Task: estimate the r2SCAN result for LaScCu₂Si₂(10-12) surface [P-3m1, trigonal] (top layer Si, then Cu).
Answer: vacuum work function 3.60 eV

Task: estimate the r2SCAN result for Ti₅Si₄(001) surface [P4₁2₁2, tetragonal] (top layer Ti, then Si).
Answer: vacuum work function 4.35 eV

Task: estimate the r2SCAN result for Sc₆MgIn(100) surface [P4/mmm, tetragonal] (top layer 4 Sc, then Sc₂MgIn).
Answer: vacuum work function 3.37 eV

Q: What does r2SCAN give for Mg₄PdPt₂Ag(0001) surface [R-3m, rhombohedral] (top layer a half-occupied layer of Ag, then Mg)?
A: The vacuum work function is 3.87 eV.